## Li3Ni4Al3O10 in Pm
r²SCAN+U results
V/N: 8.7 Å³ per atom

## hexagonal In1 O11 Sr2 Ta3 in P6_3/m
HSE06 results
V/N: 12.4 Å³ per atom